Compound & Symmetry & Case & Functional & Remark & Result \\
\hline
β-Si3N4 & - & carbon–titanium defect pair (C_{Si}–Ti_{Si}), in the q = -2 charge state & r2SCAN & such values missed their lab check; the ground state's spin is unsure & N 1s XPS binding energy shift from the pristine host (initial-state approximation, one atom 1.3 Å away from the defect center) -1.01 eV; N 1s XPS binding energy shift from the pristine host (initial-state approximation, one atom 2.1 Å away from the defect center) -0.62 eV; N 1s XPS binding energy shift from the pristine host (initial-state approximation, one atom 2.2 Å away from the defect center) -1.84 eV; Si 2p XPS binding energy shift from the pristine host (initial-state approximation, one atom 2.4 Å away from the defect center) -1.39 eV; N 1s XPS binding energy shift from the pristine host (initial-state approximation, one atom 2.4 Å away from the defect center) -0.31 eV; N 1s XPS binding energy shift from the pristine host (initial-state approximation, one atom 2.6 Å away from the defect center) -0.49 eV \\
wurtzite AlN & P63mc & Y on Al's site next to Zr on Al's site, charge +1 & r2SCAN & such values missed their lab check & N 1s XPS binding energy shift from the pristine host (initial-state approximation, one atom 4.2 Å away from the defect center) 1.13 eV \\
h-BN & - & boron–vacancy defect pair (B_{N}–V_{N}), defect charge +1, lattice constants taken from experiment & r2SCAN & such values missed their lab check & N 1s XPS binding energy shift from the pristine host (initial-state approximation, one atom 2.2 Å away from the defect center) 1.22 eV; N 1s XPS binding energy shift from the pristine host (initial-state approximation, one atom 2.3 Å away from the defect center) 1.52 eV; N 1s XPS binding energy shift from the pristine host (initial-state approximation, one atom 3.2 Å away from the defect center) 1.77 eV; N 1s XPS binding energy shift from the pristine host (initial-state approximation, one atom 3.3 Å away from the defect center) 0.81 eV; initial-state ΔE_B(N 1s), defective minus perfect crystal, for a single atom 3.4 Å from the defect centre (lower signed value of 2 site types there) 0.57 eV; N 1s BE(defective) − BE(pristine), initial state only, single atom, higher-valued of 2 kinds of site at 3.4 Å from the defect centre 0.72 eV \\